We ran DFT-r2SCAN on La3ScAl2O9 (#164) and found that its Al 3p orbital occupancy per atom is 0.6, its Al 3p-band center vs. VBM (occupied states) is -3.68 eV, its O 2p orbital occupancy per atom is 5.0 and its O 2p-band center vs. VBM (occupied states) is -2.07 eV.

We ran DFT-r2SCAN on β-SrSi2 and found that its Si 3p orbital occupancy per atom is 3.2 and its band center ε_3p − E_F of occupied Si states is -3.22 eV.

When GaZr4S8 (#216) is calculated with DFT-r2SCAN, the Ga 4s orbital occupancy per atom is 1.2, the band center ε_4s − E_F of occupied Ga states is -7.93 eV, the Ga 4p orbital occupancy per atom is 1.5, the Zr 4d orbital occupancy per atom is 2.8, the S 3p orbital occupancy per atom is 4.6 and the band center ε_3p − E_F of occupied S states is -4.25 eV.

When LaCo2Sb2 (#139) is calculated with DFT-r2SCAN, the La 5d orbital occupancy per atom is 2.3, the band center ε_5d − E_F of occupied La states is -2.55 eV, the La 4f orbital occupancy per atom is 0.2, the band center ε_4f − E_F of occupied La states is -1.60 eV, the Co 3d orbital occupancy per atom is 8.0 and the band center ε_3d − E_F of occupied Co states is -1.80 eV.